{"formula": "tetragonal Sc4Ru3Pd", "sg": "P4/mmm", "case": "neutral vacancy on the Ru sublattice (site 1 of 3), 32-atom host supercell", "xc": "DFT-r2SCAN", "density of states within about 0.4 eV of the Fermi energy [states/eV per atom]": 0.543}
{"formula": "tetragonal Au2Cu", "sg": "I4/mmm", "case": "Hg-for-Au substitution, 1 out of 18", "xc": "r2SCAN+SOC", "density of states within about 0.4 eV of the Fermi energy [states/eV per atom]": 0.278}
{"formula": "hexagonal hafnium mononitride", "sg": "P6_3/mmc", "case": "(10-10)-oriented surface, 5.4-Å-thick slab", "xc": "DFT-PBEsol", "remark": "doubtful", "work function [eV]": 3.90, "expt.": "HfN (Fm-3m): work function = 3.7 eV"}
{"formula": "ZrRhAl5", "sg": "P4/mmm", "case": "Zn substituting for Al (12-fold site), 10% Zn", "xc": "DFT-r2SCAN", "density of states within about 0.4 eV of the Fermi energy [states/eV per atom]": 0.246}
{"formula": "monoclinic Ge4SSe3", "sg": "P2_1/m", "case": "isolated sheet, 3 ML", "xc": "r2SCAN+rVV10", "remark": "doubtful", "CBM effective mass [m0]": 0.32}
{"formula": "monoclinic Pd8Al2Sb", "sg": "C2/m", "xc": "DFT-HSE06", "computed band gap E_g [eV]": 0.00}
{"formula": "orthorhombic RbTlAu2I4", "sg": "I222", "case": "(010)-oriented surface, 8.5-Å-thick slab", "xc": "DFT-PBEsol", "computed min. direct gap [eV]": 2.388}
{"formula": "hexagonal UOs3B2", "sg": "P6/mmm", "case": "Ir-for-Os substitution, with 5.56% iridium", "xc": "DFT-PBEsol", "density of states within about 0.4 eV of the Fermi energy [states/eV per atom]": 0.779, "spin polarization P close to the Fermi level [%]": 24.99, "net μ_spin per cell [μB]": 6.947, "max. atomic spin moment m_s [μB]": 1.158}
{"formula": "tetragonal TiCrAl6", "sg": "P4/mmm", "case": "neutral vacancy on the Al sublattice (next to 8 Al and 4 Ti), 32-atom cell, chemical potentials of the pure elements", "xc": "DFT-HSE06", "remark": "doubtful: it includes the strain energy of another functional's geometry", "formation enthalpy [eV]": 2.17}
{"formula": "hexagonal Au3Ag", "sg": "P6_3/mmc", "case": "(0001)-oriented surface, 4.8-Å-thick slab", "xc": "r2SCAN+rVV10", "remark": "doubtful", "density of states within about 0.2 eV of the Fermi energy [states/eV per atom]": 0.192}
{"formula": "orthorhombic VAlF5", "sg": "Immm", "case": "(001)-oriented surface, 7.6-Å-thick slab", "xc": "r2SCAN+D3(BJ)-ATM", "max. atomic spin moment m_s [μB]": 2.365}
{"formula": "monoclinic Y3LuS4Te2", "sg": "C2", "xc": "DFT-PBEsol", "remark": "doubtful: it relaxed to a cell whose proportions differ from the given one's by over 8%", "V/N [A^3/atom]": 28.7}
{"formula": "trigonal BaPtAs2O8", "sg": "P-3", "case": "Mo-for-As substitution, 1 out of 6", "xc": "DFT-HSE06", "remark": "doubtful: it includes the strain energy of another functional's geometry", "substitution energy [eV]": -1.26}
{"formula": "tetragonal RuIrO4", "sg": "I4_1md", "case": "(110)-oriented surface, 8.9-Å-thick slab", "xc": "r2SCAN+rVV10", "surface energy [J m⁻²]": 2.46}
{"formula": "tetragonal Zn3Se2Te", "sg": "I-4m2", "xc": "DFT-HSE06", "lattice parameter along the a axis [Å]": 4.144, "c-axis lattice parameter [Å]": 17.50, "density ρ [g/cm^3]": 5.324, "average nearest-neighbor distance [Å]": 2.513, "smallest interatomic separation [Å]": 2.490}
{"formula": "trigonal Mo2VSe2Te4", "sg": "P3m1", "xc": "PBEsol+DMFT", "largest screened d-shell local moment in the paramagnetic phase [μB]": 0.720, "maximum instantaneous local moment of a d shell [μB]": 1.913}
{"formula": "monoclinic HfZrSe3Te", "sg": "C2/m", "case": "neutral Zr on the Hf site, 36-atom cell, chemical potentials of the pure elements", "xc": "rVV10", "formation enthalpy [eV]": -0.16}
{"formula": "elpasolite cesium sodium lanthanum chloride", "sg": "Fm-3m", "case": "Ca-for-Na substitution, 1 out of 4", "xc": "DFT-r2SCAN", "max. atomic spin moment m_s [μB]": 0.153}
{"formula": "lonsdaleite germanium", "case": "substitutional Fe atom, 1 out of 48", "xc": "DFT (LDA)", "remark": "doubtful: it includes the strain energy of another functional's geometry", "substitution energy [eV]": 1.78}
{"formula": "Mo3As2P", "sg": "R32", "xc": "DFT-r2SCAN", "density ρ [g/cm^3]": 8.320, "average nearest-neighbor distance [Å]": 2.504, "lattice parameter along the a axis [Å]": 5.742, "c-axis lattice parameter [Å]": 9.829, "average distance d_avg from P to the 6 nearest atoms [Å]": 2.495, "average distance d_avg from As to the 6 nearest atoms [Å]": 2.533}
{"formula": "rock-salt InSe", "sg": "Fm-3m", "case": "V substituting for In, 6.25% V", "xc": "PBEsol+DMFT", "largest screened d-shell local moment in the paramagnetic phase [μB]": 2.986, "maximum instantaneous local moment of a d shell [μB]": 3.150}
{"formula": "InGaSSe", "sg": "P2/m", "case": "Pb substituting for In, 1 in 8", "xc": "DFT (LDA)", "remark": "doubtful: it includes the strain energy of another functional's geometry", "substitution energy [eV]": 0.94}
{"formula": "monoclinic NaZr2TiF11", "sg": "C2/m", "case": "S-for-F substitution (site 1 of 5), 1 out of 22", "xc": "DFT-r2SCAN", "net μ_spin per cell [μB]": 3, "max. atomic spin moment m_s [μB]": 1.197}
{"formula": "hexagonal LaNiZn", "sg": "P-62m", "xc": "optB88-vdW", "density of states within about 0.4 eV of the Fermi energy [states/eV per atom]": 0.682}
{"formula": "Fe2Co2Ni", "sg": "R3m", "xc": "HSE12s", "density of states within about 0.2 eV of the Fermi energy [states/eV per atom]": 0.362, "spin polarization P close to the Fermi level [%]": -42.82, "max. atomic spin moment m_s [μB]": 3.401}
{"formula": "IrCuZnGa", "sg": "I-4m2", "case": "(100) surface, 3.8 Å film", "xc": "DFT-PBEsol", "density of states within about 0.2 eV of the Fermi energy [states/eV per atom]": 0.384}
{"formula": "monoclinic AgAuN2O6", "sg": "P2", "xc": "DD-RSH-CAM", "computed band gap E_g [eV]": 5.03}
{"formula": "In2Ga3As5", "sg": "Cm", "case": "neutral In vacancy, 30-atom cell, from the pure elements", "xc": "optB88-vdW", "remark": "doubtful: it includes the strain energy of another functional's geometry", "formation enthalpy [eV]": 2.36}
{"formula": "trigonal IrSn", "sg": "P-3m1", "case": "vanadium-for-Sn substitution, 1 out of 18", "xc": "DFT-PBEsol", "substitution energy [eV]": 0.68}
{"formula": "orthorhombic Sr2Rh5Ge4", "sg": "Fmmm", "case": "Sb-for-Ge substitution, 1 out of 12", "xc": "DFT-r2SCAN", "lattice parameter along the a axis [Å]": 5.803, "b-axis length [Å]": 10.12, "c-axis lattice parameter [Å]": 14.34, "mean distance between the dopant and its 5 nearest neighbours [Å]": 2.613, "relative variation of the volume per atom [%]": 1.268}
{"formula": "tetragonal Ba2Ca4Bi3F2", "sg": "I4/mmm", "case": "neutral interstitial H, 33-atom host supercell", "xc": "DFT-PBEsol", "density of states within about 0.4 eV of the Fermi energy [states/eV per atom]": 0.450}
{"formula": "trigonal La2Pt3NiIn2", "sg": "P3m1", "case": "(11-20)-oriented surface, 11.4-Å-thick slab", "xc": "DFT-HSE06", "remark": "doubtful: it includes the strain energy of another functional's geometry", "surface energy [J m⁻²]": 1.11}